Task: estimate the DFT (r2SCAN) result for cubic RhCuRb2Cl6 (#225).
Answer: elastic constant C11 56.7 GPa, elastic constant C12 38.0 GPa and elastic constant C44 22.7 GPa

Task: estimate the DFT (r2SCAN) result for orthorhombic HfCa2O4 (#61).
Answer: elastic constant C44 67.6 GPa, elastic constant C55 76.9 GPa and elastic constant C66 80.2 GPa